formula, symmetry, system, functional, remark, result
the gas-phase dissociative ionization e⁻ + MoO2Cl(OH) → MoOCl(OH) + O⁺ + 2 e⁻, -, -, B2GP-PLYP-D3(BJ)//ωB97X-D3(BJ), not checked against measurements, thermochemical onset at 0 K 20.22 eV
dissociation of adsorbed AlH2I into adsorbed AlH2 and I on the Al/Rh-terminated RhAl(110) surface, -, -, rev-vdW-DF2, "the barrier may be far too high, as the path may not begin at the reactant's lowest pose; the saddle is mainly another motion than the bond's breaking", "d(Al–I) at the transition state for the bond being cleaved 2.54 angstrom; ν‡ (magnitude of the imaginary frequency, fixed slab) 41 cm⁻¹; net Bader charge on the adsorbate in the activated complex 0.30 e; ZPE correction to the forward barrier 0.01 eV"
gas-phase dissociation AlMe(NiPr2) → Al(NiPr2) + CH3, -, -, PBE0-D3(BJ)//ωB97X-D3(BJ), not checked against measurements, bond cleavage energy at 0 K 1.70 eV
wurtzite GaN, -, "As–vacancy defect pair (As_N–V_N), charge 0, spin 1/2, about Cs symmetry, nucleus: N with 4 Ga at 1.92 to 1.97 Å, 4.7 Å from the atom with the most spin", PBEsol on HSE06 geometries, -, ¹⁴N isotropic hyperfine coupling constant 27.1 MHz; nitrogen-14 anisotropic hyperfine parameter (A∥ − a)/2 3.50 MHz; e²Qq/h (¹⁴N) -0.15 MHz; Voronoi spin population of the atom 0.077 electrons
"In-Ga-Zn oxide (amorphous, 1:3:2 metal atomic ratio)", -, metal atom (of those within 4 Å) whose 1s level changes most at an O vacancy (charge +2), HSE06 ΔSCF on r2SCAN geometries, "not checked against measurements; a learned potential made the glass; without the cell's charged background, about 0.2 eV higher per unit of positive charge; most sites include a lasting rearrangement of the glass", "Zn 2p BE shift vs. the defect-free film's Zn mean (average of 9 Zn sites) 0.32 eV; lowest Zn 2p binding energy shift among 9 Zn sites with respect to the Zn average in the defect-free film -0.57 eV; Eb(Zn 2p, highest of 9 Zn sites) − Eb(Zn 2p, defect-free film mean) 1.27 eV; mean Zn 2p binding energy of the 3 sites bound to 3 O minus that of all Zn atoms in the defect-free film 0.88 eV; mean Zn 2p binding energy of the 4 sites bound to 4 O minus that of all Zn atoms in the defect-free film -0.12 eV"
SiH2CH3* → CH3* + SiH2* on the Si-terminated HfSi(210) surface (b < c < a), -, -, rev-vdW-DF2, "the barrier may be far too high, as the path may not begin at the reactant's lowest pose", "d(C–Si) at the transition state for the bond being cleaved 2.79 angstrom; ν‡ (magnitude of the imaginary frequency, fixed slab) 158 cm⁻¹; net Bader charge on the adsorbate in the activated complex -0.95 e; ZPE correction to the forward barrier -0.08 eV"
1e⁻ reduction of aqueous [IrCl3(H2O)3]⁺, -, -, LC-ωPBE-D3(BJ)/SMD//B3LYP-D4 with no outer waters and a literature proton hydration energy, the same calculation in ωB97M-V/SMD missed its lab check; the method's mean absolute error on like measurements is 0.44 V, standard electrode potential vs SHE 1.91 V
amorphous Si3N4 with 4.3 NH2 and 4.3 NH per nm², -, "reaction N-H* + Ru(tmm)(CO)3 → N-Ru(CO)3(tmm·H)* (Ru(tmm)(CO)3 = tricarbonyl(trimethylenemethane)ruthenium) at a full inhibitor layer of trichloro(propyl)silane (bound by Si(nPr)Cl3 + H* → SiC3H7Cl2* + HCl; 2.6 per nm²), less one molecule per cell,, 1.16 nm² cell", r2SCAN+rVV10, not checked against measurements; its edge-sharing tetrahedra may be unusually reactive; one patch of a glass that a learned potential made; the slab has a lower form, "reaction energy to the adsorbed products, relative to the separated reactants 0.74 eV"
"In-Ga-Zn oxide (amorphous, 10:1:1 metal atomic ratio)", -, "In atom (with a share of the trapped electrons; neighbours O at 2.12, 2.14, 2.15, 2.21 and 2.25 Å; nearest metal Zn at 3.18 Å; 2.26 Å from the defect) at an O vacancy (charge 0; the missing O was bonded to 4 In; nearest metals In at 1.7 Å, In at 2.3 Å, In at 2.6 Å, In at 2.7 Å and Ga at 3.4 Å)", r2SCAN meta-GGA, "such values missed their lab check, which had only other elements; a learned potential made the glass; it may ionize in a larger cell", C_Q (e²qQ/h) of ¹¹⁵In -92 MHz; electric field gradient asymmetry parameter 0.61
TiAl3, I4/mmm, "interstitial B, under 1 bar each of B2H6 and H2, if no compound forms", PBEsol on rescaled r2SCAN geometries, not checked against measurements, log10 of the boron solubility (atoms per host atom) at 100 °C -6.3
an O vacancy near the interface of amorphous Hf0.5Zr0.5O2 on amorphous SiO2, -, "0.3 Å into the amorphous Hf0.5Zr0.5O2 from interface 1, at a site bonded to 1 Si + 1 Zr", HISS, one site in one model; a metastable level in HSE06; the same calculation in HSE06 missed its lab check, (+1/0) charge transition level above the VBM of amorphous Hf0.5Zr0.5O2 3.02 eV
P21/c Hf0.5Zr0.5O2 with 6.25% of the cations replaced by Ge, -, "clamped to the polar phase's (111) plane at -1% biaxial strain, in its own lowest orientation, one quasi-random Hf15Zr15Ge2O64 cell", r2SCAN+rVV10, the monoclinic phase is strongly distorted, effective number of nearest neighbors of Ge 5.5; mean interatomic distance from Ge to its bonded neighbors 1.911 angstrom; effective number of nearest neighbors of Hf 6.3; mean interatomic distance from Hf to its bonded neighbors 2.115 angstrom; effective number of nearest neighbors of Zr 6.2; mean interatomic distance from Zr to its bonded neighbors 2.118 angstrom